Simulation summary

- m-Hf0.5Zr0.5O2 (011) slab in vacuum (P21/c, 8 cation layers), layered Hf/Zr ordering, 3 adsorbed HF per face, 38 Å² surface cell: r²SCAN+rVV10 (remark: not checked against measurements; sensitive to the arrangement of H; the k-mesh can miss a band edge) IE (higher-E_vac face) 7.93 eV, ionization energy of the surface with the lower vacuum level 7.87 eV, EA (higher-vacuum-level surface) 3.45 eV, electron affinity (E_vac − EC), lower-E_vac surface 3.39 eV, calculated bandgap (counting any surface states) 4.48 eV